Computed values

Ir(111)-(2×2) with 0.25 ML of O in fcc sites, Nb atom (in Cl4Nb; bonded to 4 Cl, and to O and 2 Ir of the surface) of reacted NbCl5 (split into Cl4Nb (on Ir and O) and Cl (on Ir)), at a coverage of 0.98/nm²
functional: r2SCAN ΔSCF on r2SCAN+rVV10 geometries
remark: not checked against measurements; other products may be lower; less sure for a transition metal in a compound
XPS chemical shift of Nb 3d5/2 vs. Nb bonded to 5 Cl in NbCl5(g) (adsorbate-free surface work function added): -4.02 eV
niobium 3d5/2 chemical shift (initial-state part, relative to niobium bonded to 5 Cl in NbCl5 vapour, after adding the work function of the surface without adsorbates): -1.18 eV
final-state (FS) term of the Nb 3d5/2 CLS (ref. Nb bound to 5 Cl in NbCl5 gas, adsorbate-free surface WF added): -2.84 eV